At the r2SCAN+U+rVV10 level, CrCo2Br6 (No. 58) shows a magnetic moment of 0.00 μB per atom.
According to DFT-r2SCAN, SnHf2Ba3O9 (No. 71) has a magnetic moment of 0.00 μB per atom.
At the DFT-r2SCAN level, BiKSe2 (No. 15) shows a magnetic moment of 0.00 μB per atom.
At the DFT-r2SCAN level, In2TiSc (No. 123) shows a magnetic moment of 0.12 μB per atom.
According to r2SCAN+rVV10, BiOCl (bismuth oxychloride) (No. 166) has a magnetic moment of 0.00 μB per atom.
According to r2SCAN+U, FeCdO2 (No. 12) has a magnetic moment of 0.00 μB per atom.
At the r2SCAN+D4 level, BiLuO2Te (No. 63) shows a magnetic moment of 0.00 μB per atom.
According to DFT-r2SCAN, Pt3Cd (Cmmm) has a magnetic moment of 0.00 μB per atom.